crystal & space group & system & theory & result \\
\hline
Cs2 F6 Fe1 Tl1 & Fm-3m & - & DFT (LDA) & highest spin moment of any atom 4.078 μB \\
Ag1 Cu3 O2 & Cmce & (001) plane strained biaxially by +1% & r²SCAN+D3(BJ) & hole eff. mass (directional harmonic avg.) 0.511 mₑ \\
Al4 Ta1 Ti1 & Amm2 & - & DFT-PBEsol & V/N 15.7 A^3/atom \\
Ni3 Ru1 Si8 & Cmmm & (001) plane strained biaxially by +0.5% & DFT-PBEsol & lattice constant a 7.778 Å; lattice parameter b 10.92 Å; lattice constant c 3.824 Å; volumetric mass density 5.133 g/cm3; mean nearest-neighbour distance 2.348 Å; d_min(Ru–first shell) 2.389 Å \\